Computed values

PdTiS4 (P2/m) by rVV10 (remark: without LO-TO splitting) => highest phonon wavenumber at q = 0 (without LO–TO splitting) 318 cm⁻¹
ZrO2 (P4_2/nmc) by rVV10 => theoretical band gap 4.07 eV; vs measured: band gap = 5.8 eV (tetragonal)
Ti2GeO6 (C2) by HSE => theoretical band gap 5.48 eV
AuNaClBr (R3m), at the lattice parameters of NaAgClBr by GGA-PBE => theoretical band gap 0.87 eV
WReS4 (P-6m2) by PET-OMat-S (machine-learned potential) (remark: doubtful: it includes the strain energy of another functional's geometry) => formation enthalpy -0.54 eV/atom
AlGaIn4As6 (P3m1) by PET-OMAD-S (machine-learned potential) (remark: without LO-TO splitting) => highest phonon wavenumber at q = 0 (without LO–TO splitting) 341 cm⁻¹
Zr2N2O (I4/mmm), external pressure of 3 GPa by PET-MAD-S 1.6 (machine-learned potential) => atomic volume 17.4 Å³/atom
SnPbSSe (Pm), biaxially strained by -3% in the (001) plane by rev-vdW-DF2 => largest Pb–ligand distance in the first coordination shell 3.583 Å, (001) out-of-plane strain 1.504 %